Computed values

According to r2SCAN, hexagonal europium nickel hydride EuNi5H3 (space group No. 183) has a total magnetic moment per atom of 0.00 μB/atom.
According to HSE06, hexagonal barium tin chloride BaSnCl6 (space group No. 176) has a computed electronic band gap of 4.00 eV.